Q: What does PBE0-D3(BJ)/SMD//B3LYP-D4 with no outer waters give for [Ru(H2O)6]³⁺(aq) + C7H6N2(aq) ⇌ [Ru(C7H6N2)(H2O)5]³⁺(aq) + H2O (ligand, in any protonation state: benzimidazole) (remark: the same calculation in ωB97M-V/SMD missed its lab check; the method's mean absolute error on like measurements is 8.8 log units)?
A: The log10 of the binding constant at 25 °C is 11.8.

Task: estimate the r²SCAN with semicore states result for an O atom (bonded to 4 Zn at 1.93 to 2.05 Å) in a-In–Ga–Zn–O with cation ratio In:Ga:Zn = 1:3:2 (sample 2, generated by quenching, no defect introduced) (remark: such values missed their lab check; a learned potential made the glass).
Answer: quadrupole coupling C_Q of ¹⁷O -1.98 MHz

Task: estimate the r²SCAN+rVV10 result for wurtzite Al0.75Sc0.25N with La on 16.7% of the cation sites ((0001) film at -3% biaxial strain, one quasi-random Al28Sc12La8N48 cell).
Answer: effective coordination number of Al 3.9, mean bond length of Al 1.904 Å, effective coordination number of La 4.0, mean bond length of La 2.329 Å, effective coordination number of Sc 4.0 and mean bond length of Sc 2.088 Å

Q: What does r²SCAN+rVV10 give for isolated Sn atom on substrate-free 1H-WSe2 single layer with a through-thickness Se divacancy, one Se atom missing from each face at the same lateral site (remark: this method missed its lab check)?
A: The binding energy (at its deepest site, against the free atom, positive if bound) is 2.86 eV, the energy relative to the free atom (at the transition state for passing through) is 0.10 eV, the energy relative to bulk Sn (at its deepest site) is 0.53 eV, the energy relative to bulk Sn (at the transition state for passing through) is 3.49 eV, the energy relative to an adatom on the pristine sheet (at its deepest site) is -1.87 eV and the energy relative to an adatom on the pristine sheet (at the transition state for passing through) is 1.08 eV.

Task: estimate the rev-vdW-DF2 with spin-orbit coupling result for 2L BN (parallel, Ab/Bc) (under +2% biaxial strain, stacking listed bottom to top, anions in uppercase) (remark: not checked against measurements).
Answer: mean electrostatic potential at the upper layer's atoms minus the lower's 143.0 mV

Q: What does transition-state theory on rev-vdW-DF2//r²SCAN+rVV10 (no better than guessing on published processes) give for the initial uptake of tricarbonyl(trimethylenemethane)ruthenium after the inhibitor aniline (100 Pa; a layer with a one-molecule gap in each cell wherever it stays) on bare TiN(100) compared with a-Si3N4 terminated by 4.3 NH2 and 4.3 NH groups per nm² (precursor partial pressure 10 Pa) (remark: this method missed its lab check on sticking probabilities; first steps on ideal surfaces, not a film's selectivity; one patch of a glass that a learned potential made; the limits are for a further step that takes 1 s or no time; the slab has a lower form; this approach missed its lab check on selectivity; uptake on TiN(100) is rough)?
A: The lower limit of log10 of the uptake rate on TiN(100) over that on Si3N4 (150 °C) is -12.4, the lower limit of log10 of the uptake rate on TiN(100) over that on Si3N4 (250 °C) is -12.5, the lower limit of log10 of the uptake rate on TiN(100) over that on Si3N4 (350 °C) is -12.6, the upper limit of log10 of the uptake rate on TiN(100) over that on Si3N4 (150 °C) is 1.0, the upper limit of log10 of the uptake rate on TiN(100) over that on Si3N4 (250 °C) is 1.8 and the upper limit of log10 of the uptake rate on TiN(100) over that on Si3N4 (350 °C) is 1.2.

Task: estimate the r²SCAN result for an O atom (bonded to 3 In and 1 Zn; 2.83 Å from the defect) at an O vacancy holding one H (charge +1; as H on metal; the missing O was bonded to 4 In; nearest metals In at 2.1 Å, In at 2.1 Å, In at 2.4 Å, In at 2.5 Å and In at 3.6 Å) in amorphous indium zinc oxide with an atomic In:Zn ratio of 1:1 (remark: not checked against measurements; a learned potential made the glass; without the cell's charged background, about 0.2 eV higher per unit of positive charge; with the core hole its sign may differ).
Answer: initial-state O 1s binding-energy shift (relative to its element's mean in the defect-free film) 0.02 eV and initial-state O 1s binding-energy shift (relative to the same atom without the defect) 0.29 eV

Task: estimate the harmonic transition-state theory on RPBE//rev-vdW-DF2 result for Mo(NH)F6* dissociation to Mo(NH)F5* and F* on the Mo/N termination of β-Mo2N(001).
Answer: log10 of the forward rate constant in s⁻¹ (200 °C) 12.1, log10 of the forward rate constant in s⁻¹ (300 °C) 12.2, log10 of the forward rate constant in s⁻¹ (400 °C) 12.3 and log10 of the backward rate constant in s⁻¹ (300 °C, per site at unit coverages) 0.2

Task: estimate the PBE0-D3(BJ)//ωB97X-D3(BJ) result for the Cl-loss channel forming IrOCl⁻ in DEA to gaseous IrOCl2 (remark: not checked against measurements; a ground state's spin is unsure).
Answer: thermochemical threshold energy at 0 K 0.52 eV

Task: estimate the r²SCAN+rVV10 + spin-orbit coupling result for a vacancy of W in free-standing monolayer WSSe (Janus 2H) (remark: such values missed their lab check).
Answer: transition level above valence band (-1/-2) 1.80 eV, transition level below conduction band (-1/-2) -0.22 eV and transition level relative to the vacuum level (-1/-2) -3.62 eV

Task: estimate the transition-state theory on ωB97M-V//r²SCAN+rVV10 result for the reaction EtOH → OEt* + H* (by O-H scission; EtOH = ethanol) on a-Al2O3 slab with 7.2 surface OH per nm² (1.11 nm² surface unit cell, gas-phase pressure of 10 Pa) (remark: r2SCAN+rVV10 missed its lab check on sticking probabilities; one patch of a glass that a learned potential made; the product can fall back, so it assumes a further step that takes 1 s; the product is barely a minimum; the slab has a lower form; with estimated vibrations).
Answer: log10 of the net rate per site in s⁻¹, ignoring competing reactions (150 °C) -7.2, log10 of the net rate per site in s⁻¹, ignoring competing reactions (250 °C) -8.2, log10 of the net rate per site in s⁻¹, ignoring competing reactions (350 °C) -9.0 and log10 of the net rate per site in s⁻¹, ignoring competing reactions (450 °C) -9.6

Task: estimate the r²SCAN molecular dynamics result for one impact of a neutral 25 eV Ar atom on pristine (-111) facet of m-HfO2 (normally incident, aimed 0.83 Å from O at depth 1.0 Å and 1.46 Å from Hf at depth 1.5 Å, substrate temperature 0 K, depths relative to the highest substrate atom, negative above it) (remark: one trajectory, not a mean).
Answer: gain in potential energy (at 37.7 fs) 14.32 eV, gain in potential energy (at 53.6 fs) 13.31 eV, gain in potential energy (at 78.8 fs) 14.63 eV, gain in potential energy (at 102.8 fs) 14.84 eV, gain in potential energy (at 144.8 fs) 14.35 eV and gain in potential energy (at 165.8 fs) 14.56 eV

Task: estimate the LAK on r²SCAN geometries result for a hydroxyl's H at interstitial H (charge -1; with two electrons trapped on metals) in low-density amorphous structure of InGaZnO4 at 5.53 grams per cubic centimetre (remark: such values missed their lab check, which had only other elements; a learned potential made the glass; some sites may ionize in a larger cell; some sites aren't minima in HSE06; most sites include a lasting rearrangement of the glass; most sites are probably less stable than at charge +1).
Answer: size of the quadrupole coupling C_Q of ²H (mean over 32 sites) 0.247 MHz, size of the quadrupole coupling C_Q of ²H (lowest of 32 sites) 0.145 MHz, size of the quadrupole coupling C_Q of ²H (highest of 32 sites) 0.309 MHz, scatter (1σ) of the size of the quadrupole coupling C_Q of ²H (over 32 sites) 0.046 MHz, size of the quadrupole coupling C_Q of ²H (mean over the 5 sites where its O is bonded to 1 Ga and 1 Zn) 0.267 MHz and size of the quadrupole coupling C_Q of ²H (mean over the 3 sites where its O is bonded to 2 In) 0.266 MHz

Task: estimate the rev-vdW-DF2 result for the reaction Al(CH3)2(Cp)* → Al(CH3)2* + (Cp)* on Al-terminated γ-TiAl(110) (remark: this method puts whole depositions too far uphill).
Answer: reaction energy (each species adsorbed separately) -0.04 eV

Task: estimate the r²SCAN+rVV10 result for the reaction [C2H5O]* + Hf(NMe2)4 → NMe2* + [C2H5O]Hf(NMe2)3 (Hf(NMe2)4 = tetrakis(dimethylamido)hafnium) at a full inhibitor layer of ethanol (bound by EtOH → C2H5O* + ½ H2; 4.7 per nm²) on bare Cu(111) (1.48 nm² cell) (remark: not checked against measurements; from a constrained structure, not a true saddle).
Answer: transition-state energy (relative to the separated reactants) -0.14 eV and activation barrier (from the adsorbed state) 0.50 eV

Task: estimate the r²SCAN-D4//ωB97X-D3(BJ) result for gaseous AlMe2(CH2SiMe3) (name: dimethyl(trimethylsilylmethyl)aluminium) (remark: this method's mean absolute error is over its lab check's limit).
Answer: vertical ionization energy 8.56 eV

Task: estimate the r²SCAN + Boltzmann transport with a constant mean free path result for covellite copper monosulfide (geometry optimized at the r²SCAN level) (remark: this method missed its lab check; so anisotropic that a polycrystal's value can lie far from the mean).
Answer: ordinary weak-field Hall coefficient at 295 K (negative if electron-like) (field along a) 3.91 ×10⁻¹⁰ m³/C, ordinary weak-field Hall coefficient at 295 K (negative if electron-like) (field along c) 6.53 ×10⁻¹⁰ m³/C and ordinary weak-field Hall coefficient at 295 K (negative if electron-like) (averaged over directions) 4.78 ×10⁻¹⁰ m³/C

Q: What does r²SCAN give for a Ga atom (bonded to 4 O; 3.26 Å from the defect) at interstitial H (charge +1; as a hydroxyl; nearest metals Ga at 2.6 Å, Zn at 2.6 Å, Ga at 2.6 Å, Ga at 2.9 Å and Ga at 3.3 Å) in a-In–Ga–Zn–O with cation ratio In:Ga:Zn = 2:3:1 (remark: such values missed their lab check; a learned potential made the glass)?
A: The quadrupole coupling C_Q of ⁷¹Ga is 16.1 MHz and the field-gradient asymmetry η is 0.05.

Task: estimate the r²SCAN+rVV10 result for a 2-atom Au cluster on Mo(110) (lowest flat-lying form).
Answer: shortest Au-Au distance within the cluster 3.01 Å, shortest distance to a surface Mo atom 2.67 Å, net Bader charge on the cluster -1.09 e, net Hirshfeld spin moment on the cluster 0.0 μB and adhesion energy against the free cluster frozen in this shape (positive if bound) 6.74 eV

Q: What does GGA-PBEsol give for Ga at a substitutional site in fcc rhodium metal (remark: this method missed its lab check)?
A: The change in formation energy at a hydrostatic volume change of -1.5% is 8 meV, the change in formation energy at a hydrostatic volume change of +1.5% is -11 meV, the change in formation energy at -2% biaxial strain in the (111) plane is -9 meV, the change in formation energy at +2% biaxial strain in the (111) plane is -44 meV, the change in formation energy at -1% strain under uniaxial stress along [100] is -1 meV and the change in formation energy at +1% strain under uniaxial stress along [100] is -6 meV.

Q: What does r²SCAN+rVV10 give for ZrO2:Ge in the polar orthorhombic phase at 6.25% cation substitution, the dopants filling adjacent (010) cation planes in turn (no applied stress, Zr30Ge2O64 model cell, single-domain crystal, axis convention: 1 the longest axis, 3 parallel to P on the fluorite-referenced branch) (remark: not checked against measurements)?
A: The piezoelectric constant e33 is -2.27 C/m², the piezoelectric constant e31 is -1.84 C/m², the piezoelectric constant e32 is -2.57 C/m², the piezoelectric constant e15 is -0.40 C/m² and the piezoelectric constant e24 is 0.79 C/m².

Q: What does r²SCAN give for InGaZnO4:Sb (R3m, 25% substitution on the In site, [Sb] = 3.1×10²¹ cm⁻³) (Ga and Zn on separate crystal planes, periodically arranged neutral dopants, cell fixed to the undoped r2SCAN one, spin-orbit interaction omitted) (remark: not checked against measurements; one dopant per cell can't show mixed charge states)?
A: The number of free carriers per dopant in the host's bands is 0.00.

Q: What does r²SCAN+rVV10 give for an N atom (in C16H41N4Nb; bonded to 2 C and Nb) of reacted Nb(NtBu)(NEt2)3 (turned into C16H41N4Nb (with H2 from the slab, on O)) on α-cristobalite SiO2(101) with 4.9 single silanols per nm² (coverage 0.61 per nm²) (remark: other products may be lower)?
A: The bond length N-C is 1.46 Å, the bond length N-Nb is 2.01 Å and the height above the adsorbate-free surface's top heavy atom is 3.7 Å.

Task: estimate the LC-ωPBE-D3(BJ)/SMD//B3LYP-D4 result for F⁻-induced Si–N bond scission in the SiCN model cluster Si(OH)3-N(CH3)2 in water (with 3 extra explicit water molecules and 1 M etchant, via an associative route) (remark: this method missed its lab check).
Answer: Gibbs energy of the reactant complex relative to the separated reactants (25 °C) 22.1 kJ/mol, Gibbs energy of the first transition state relative to the separated reactants (Si-F forms, 25 °C) 55.4 kJ/mol, Gibbs energy of the intermediate relative to the separated reactants (adduct, 25 °C) 8.1 kJ/mol, Gibbs energy of the second transition state relative to the separated reactants (Si-N breaks, 25 °C) 13.7 kJ/mol and Gibbs energy of the product complex relative to the separated reactants (25 °C) -10.0 kJ/mol

Task: estimate the DFT-LDA result for rutile TiO2 with 1 Zr for Ti in 8 formula units ((001) film at 0% biaxial strain, space group C2/m) (remark: not checked against measurements).
Answer: strain energy relative to the stress-free cell 0.0 meV per formula unit and mean in-plane stress (positive if tensile) 0.0 GPa

Q: What does LAK on r²SCAN geometries give for an O atom (bonded to 2 In and 1 Ga at 1.86 to 2.16 Å) in a-In–Ga–Zn–O with cation ratio In:Ga:Zn = 2:2:1 (sample 2, generated by quenching, no defect introduced) (remark: such values missed their lab check; a learned potential made the glass)?
A: The quadrupole coupling C_Q of ¹⁷O is 4.21 MHz.

Task: estimate the binary-encounter-Bethe (BEB) theory on Hartree-Fock orbitals with an ωB97M-V threshold result for gaseous S(OH)(OiPr) (name: hydroxo(isopropoxo)sulfur) (remark: not checked against measurements).
Answer: total electron-impact ionization cross section at 70 eV 13.9 Å², total electron-impact ionization cross section at 100 eV 13.8 Å², total electron-impact ionization cross section at 200 eV 11.3 Å², total electron-impact ionization cross section at 500 eV 6.74 Å² and total electron-impact ionization cross section at 1000 eV 4.12 Å²

Task: estimate the PBE0-D3(BJ)//ωB97X-D3(BJ) result for the gas-phase dissociative electron attachment e⁻ + HfCp(NH2)2 → HfCp(NH2) + NH2⁻ (remark: not checked against measurements).
Answer: thermochemical threshold energy at 0 K 3.85 eV

Q: What does ωB97X-D3(BJ) give for the gas-phase reaction Ru(chd)(CO)2 + Si(NH2)(OSiH3)3 → RuH(NHSi(OSiH3)3)(chd)(CO)2 (second reactant: a molecular model of an amino group on oxide; surface modeled: silicon oxynitride; chd: 1,3-cyclohexadiene) (remark: a species has a lower, rearranged form; the path may end in a higher isomer of the product)?
A: The H-N distance (broken bond, in the product) is 3.67 Å, the H-N Mayer bond order (broken bond, in the product) is 0.02, the Ru-H distance (new bond in the product) is 1.60 Å, the Ru-H Mayer bond order (new bond in the product) is 0.76, the Ru-N distance (new bond in the product) is 2.14 Å and the Ru-N Mayer bond order (new bond in the product) is 0.58.

Q: What does optB86b-vdW on r²SCAN geometries give for a Na dopant on an Al site in copper dialuminide (I4/mcm) (remark: not checked against measurements)?
A: The solution energy (against bulk Na and bulk Al) is 1.02 eV.

Task: estimate the CCSD(T)//ωB97X-D3(BJ) result for the gas-phase dissociative electron attachment e⁻ + InCl3(CO) → InCl2(CO) + Cl⁻ (remark: not checked against measurements).
Answer: thermochemical threshold energy at 0 K 0.32 eV

Task: estimate the optB88-vdW//r²SCAN+rVV10 result for the reaction Ru(dmbd)(CO)3 → Ru(dmbd)(CO)2* + CO (Ru(dmbd)(CO)3 = tricarbonyl(2,3-dimethylbutadiene)ruthenium) on hydroxylated monoclinic ZrO2(-111) with 4.5 bridging OH nm⁻² (slab cell with a surface area of 1.33 nm²) (remark: not checked against measurements).
Answer: reaction energy (from the separated reactants to the adsorbed products) 0.21 eV, reaction energy (from the separated reactants to the separated products) 0.36 eV and desorption energy of the gaseous product 0.15 eV